Sr2BaIn (space group P4mm) by SevenNet-0 (machine-learned potential) → arithmetic mean of the Voigt and Reuss shear moduli 7.78 GPa, E$_{Hill}$ 20.37 GPa, c$_{11}$ 28.72 GPa, c$_{12}$ 11.69 GPa, c$_{13}$ 13.89 GPa, c$_{33}$ 24.72 GPa